LaYNi$_2$Si$_4$ (Amm2, orthorhombic) / r²SCAN / elastic constant (C11): 224 GPa / elastic constant (C12): 62.7 GPa / elastic constant (C13): 92.3 GPa / elastic constant (C22): 188 GPa / elastic constant (C23): 87.2 GPa / elastic constant (C33): 205 GPa
ordered Ba$_{0.5}$Sr$_{2.5}$As$_2$ (C2/m, monoclinic) / HSE / calculated least direct gap: 0.61 eV / calculated band gap with spin-orbit coupling: 0.50 eV
Ba$_2$CmRuO$_6$ (Fm-3m, cubic) / r²SCAN / energy above hull: 0.0 meV/atom / cohesive energy: 5.76 eV/atom / density: 7.91 g/cm³ / net moment: 4 μB per formula unit / formation energy with spin-orbit coupling: -2.646 eV/atom
BaCuBiAs (P4/nmm, tetragonal) / r2SCAN+rVV10 / mean Bader basin volume (Ba): 27.9 Å³ / mean Bader basin volume (Cu): 14.2 Å³ / mean Bader basin volume (Bi): 38.1 Å³ / mean Bader basin volume (As): 28.6 Å³